First-principles data

wurtzite ZnO doped with Hf (2.08% of cation sites), charge-compensated by cation vacancies (2.08% of cation sites), zero stress, single Zn46HfO48 SQS, homogeneous polarization switching via the nonpolar h-BN-like phase by DFT (r2SCAN) (remark: the same calculation in r2SCAN+rVV10 missed its lab check; real films switch at far lower fields) -> intrinsic coercive field for forward switching, from the steepest slope of the energy path 13.7 MV/cm, Ec,int from the path's maximum slope, backward direction 13.8 MV/cm
TiTaN2 (space group No. 141), H trapped at a vacancy of N, hydrogen with 3 Ti and 3 Ta in its coordination shell by DFT (r2SCAN) (remark: the real crystal is probably full of vacancies, unlike this ideal one) -> H vibrational energy ħω (lowest of three modes, frozen host lattice) 104 meV, second-lowest of the three local vibrational mode energies of H (host atoms fixed) 119 meV, highest of the three localised-mode energies of hydrogen (frozen host) 141 meV
wurtzite gallium mononitride (space group No. 186), Sn_Ga, defect charge of +1 by HSE06 (partly with r2SCAN force constants) + T-matrix (remark: not checked against measurements; the defect's scattering is probably a little low; a charged defect's resonance can depend on the cell's size) -> first (lowest) phonon-scattering resonance frequency, from phase shifts, whether sharp or broad 4.2 THz
(0001)-oriented β-Si3N4 with surface concentrations of 6.0 × 10¹⁴ NH2/cm² and 6.0 × 10¹⁴ NH/cm², surface N atom (bonded to H and Si, and to Si of the adsorbate; accepting an H bond from N, donating an H bond to N; level with the adsorbate-free surface's top heavy atom) beside the adsorbed product of the step N-SiH(NMe2)2* + H → N-SiH(NMe2)* + HNMe2 (earlier: SiH(NMe2)3 binds at N-H and loses NMe2 as HNMe2), θ = 0.67 nm⁻² by r2SCAN+rVV10 (remark: the product may have lower forms) -> interatomic distance between bonded N and H atoms 1.02 Å, interatomic distance between bonded N and Si atoms 1.73 Å, N(surface)-Si(adsorbate) bond distance 1.71 Å, H···acceptor distance of the hydrogen bond accepted from N 2.38 Å, H-bond distance between its own H and the accepting N atom 1.97 Å
reaction Ir(MeCp)(cod)* → Ir(cod)* + (MeCp)* on Ir(211) precovered with 1.1 (MeCp) per nm², 1.82 nm² cell, cod: 1,5-cyclooctadiene by harmonic transition-state theory on rev-vdW-DF2 (remark: this method missed its lab check on clean surfaces' barriers; may be too fast, as any rise to the separated fragments isn't counted) -> log10 of the reactive sticking coefficient at 300 °C, neglecting site blocking by the layer 0.0
3C-SiC (space group F-43m), Ag on Si's site, 3C polytype, charge -1, spin 1, about C3v symmetry, nucleus: Si with 4 C at 1.82 to 1.89 Å, 1.82 Å from the atom with the most spin, mean of 3 alike by hybrid DFT (HSE06) (remark: the isotropic part lacks core polarization) -> ²⁹Si principal hyperfine coupling constant (smallest in magnitude) 9.87 MHz, intermediate-magnitude principal value of the ²⁹Si hyperfine tensor 9.91 MHz, largest-magnitude principal value of the ²⁹Si hyperfine tensor 10.4 MHz
single Sn atom adsorbed at a close-packed step of Ta(110) by RPBE (remark: the same calculation in r2SCAN+rVV10 missed its lab check on barriers) -> Ed on the upper terrace (hop mechanism) 0.210 eV, Ed for hopping along the lower side of the step edge 0.330 eV, interlayer hopping barrier Ea, upper step edge → lower terrace 0.774 eV, ΔEES for the hopping mechanism, ETS(descent) − ETS(terrace) 0.488 eV, exchange barrier for interlayer transport down the step, measured from the upper-edge site 0.679 eV, EES (exchange), descent saddle relative to terrace saddle 0.392 eV
Cl GB diffusion in fcc Rh (along the Σ7 (321)[-111] symmetric tilt GB) by DFT-PBEsol (remark: the same calculation in r2SCAN missed its lab check) -> excess energy of Cl on a substitutional site over the most favorable Cl configuration there 0.00 eV, ΔE(Cl_Rh–V_Rh) vs. the lowest-energy Cl configuration there 0.29 eV, energy penalty for Cl as an interstitial or interstitialcy relative to its most stable state there 1.23 eV
H loss from Si2H6* to give SiH3SiH2* and H* on the Si-terminated (111) facet of CoSi2 already carrying 5.4 Co adatoms per nm², in-plane cell area 1.12 nm² by harmonic transition-state theory on RPBE//rev-vdW-DF2 (remark: no saddle was found on the path; may be too fast, as any rise to the separated fragments isn't counted; a reactant or product has no intact minimum) -> log10 of the reverse rate constant in s⁻¹ at 300 °C, per site at unit coverages 8.0
sapphire (aluminum(III) oxide), Mg_Al-V_Al complex, ground-state configuration in each charge state by hybrid DFT (HSE06) (remark: the pair may not be bound; not checked against measurements) -> Ω_rel for q = -3 with EF at the valence-band maximum 11.4 Å³, relaxation volume in charge state -3 with the Fermi level at the conduction band minimum -13.2 Å³
loss of one H atom from adsorbed (CH3)2NNH2 to the Ru(0001) surface, leaving CH3N(CH2)NH2* and H*, at an oxygen precoverage of 9.8 atoms per nm², in-plane cell area 1.02 nm² by r2SCAN+rVV10//rev-vdW-DF2 (remark: the same calculation in rev-vdW-DF2 missed its lab check on clean surfaces' barriers) -> intrinsic activation energy of the surface step, from the adsorbed reactant 1.23 eV, change in transition-state energy from the clean surface, with both energies relative to the gas 0.39 eV
luzonite Ga3AlAs4 (space group No. 215), P_Ga, ordered alloy by hybrid DFT (HSE06) -> (1+/2+) defect level above the top of the valence band 0.75 eV, (1+/2+) defect level below the bottom of the conduction band 0.92 eV, (0/1+) defect level above the top of the valence band 1.07 eV, (0/1+) defect level below the bottom of the conduction band 0.60 eV
H-Ge(111) surface with each top Ge atom singly terminated, etch step (*Ge)GeF3 + HCl(g) → *GeH + GeClF3(g) (HCl breaking the last Ge-Ge back bond; once the site has reacted with 2 HF), simulation cell of 1.25 nm² by HSE06-D3(BJ)//r2SCAN+rVV10 with a ωB97M-V cluster correction (remark: not checked against measurements) -> energy change on adsorption of the intact reactant (negative if bound) -0.31 eV
hafnium zirconate (HfZrO4) (space group No. 7), N_O-Sr_Hf complex, polar orthorhombic phase, Hf and Zr in alternate (001) planes, charge 0, spin 1/2, on the O site with 2 Hf and 1 Zr at a mean 2.11 Å, about C1 symmetry, nucleus: O with 2 Zr at 2.06 to 2.18 Å and 1 Hf at 2.13 Å, 2.68 Å from the atom with the most spin by hybrid DFT (HSE06) -> principal component of A(¹⁷O) with the smallest absolute value -5.88 MHz, ¹⁷O principal hyperfine coupling constant (middle by magnitude) -6.03 MHz, ¹⁷O HFC principal value Aii (greatest in magnitude) -20.4 MHz, core contribution to the ¹⁷O Fermi contact term 3.66 MHz
h-boron nitride (space group No. 194), Al_B-B_N complex, at the measured lattice, charge -1, spin 1/2, about Cs symmetry, nucleus: N with 3 B at 1.42 to 1.53 Å, 2.62 Å from the atom with the most spin, mean of 2 alike by r2SCAN on HSE06 geometries (remark: in a test radical the isotropic part was over 25% off the all-electron value) -> a_iso(¹⁴N) 7.12 MHz, ¹⁴N anisotropic hyperfine constant b (A∥ = a + 2b) 1.44 MHz
gaseous Ir(allyl)(CO), name: (allyl)(carbonyl)iridium by G0W0@ωB97X-D3(BJ)//ωB97X-D3(BJ) (remark: not checked against measurements) -> IE of occupied level 7, numbered from the top with degenerate levels merged 13.6 eV, IE of occupied level 8, numbered from the top with degenerate levels merged 14.1 eV, IE of occupied level 9, numbered from the top with degenerate levels merged 15.0 eV, IE of occupied level 10, numbered from the top with degenerate levels merged 15.1 eV, IE of occupied level 11, numbered from the top with degenerate levels merged 15.7 eV, IE of occupied level 12, numbered from the top with degenerate levels merged 16.8 eV